## perovskite CaTiO3 with 1 Nd for Ca and 1 Al for Ti in 8 formula units, one quasi-random cell, stress-free
r²SCAN+rVV10 results
remark: not checked against measurements; the perovskite cell's tilts and polarity may come from its cation order
energy relative to 0.875 perovskite CaTiO3 + 0.125 perovskite NdAlO3: 27.0 meV per formula unit